formula & symmetry & theory & density of states within about 0.4 eV of the Fermi level [states/eV per atom] \\
\hline
NbZr2Ru4Ge2Si2 & Immm & r2SCAN-L & 0.568 \\